Computed values

formula; symmetry; method; mean electron effective mass [electron masses]
SrCaZnP2; Cmc2_1, No. 36; DFT (r2SCAN); 0.57
CaZrO3; R-3, No. 148; DFT (r2SCAN); 2.70
C6H11NO; C2/c, No. 15; r2SCAN+rVV10; 2.00
Y2Si(PO4)2(P2O7); P2_12_12, No. 18; DFT (r2SCAN); 0.56
MgAlIO6; P-31c; DFT (r2SCAN); 0.61
RbNp(PO4)2; C2/m, No. 12; DFT (r2SCAN); 14.00
InSiSe3; C2/m, No. 12; r2SCAN+rVV10; 0.32
CaMg3(CO3)4; R32, No. 155; DFT (r2SCAN); 1.70
Cs3InAs2; Ibam, No. 72; r2SCAN+rVV10; 0.22
C7H15BrN2O; P2_1, No. 4; r2SCAN+rVV10; 3.00
PrAlO3; R-3c, No. 167; DFT (r2SCAN); 0.71
Na6TlCl8; Fm-3m, No. 225; r2SCAN+rVV10; 1.40
Ba6Sb3P; P2_1/c, No. 14; r2SCAN+rVV10; 0.34
K2CdSb(SH)S3; P-1; r2SCAN+rVV10; 1.30
Sr4SeS3; C2/m, No. 12; r2SCAN+rVV10; 0.41
La(OH)S; P2_1/m, No. 11; DFT (r2SCAN); 1.50
C18H14N4O2; P-1, No. 2; r2SCAN+rVV10; 1.30
K2Hg2Te2Se; C2/m, No. 12; r2SCAN+rVV10; 0.27
Sr7Zr(BO3)6; R-3, No. 148; DFT (r2SCAN); 2.30
Rb2MnP4O12; P2_1/c, No. 14; r2SCAN+U; 0.52
OsCl3F; Pmma, No. 51; r2SCAN+rVV10; 3.50
Cs3(B12H12)Cl; R-3m; DFT (r2SCAN); 0.44
Cs2Pb(SO4)2; R-3m, No. 166; DFT (r2SCAN); 1.30
C4H8Cl2O; C2/c, No. 15; r2SCAN+rVV10; 6.30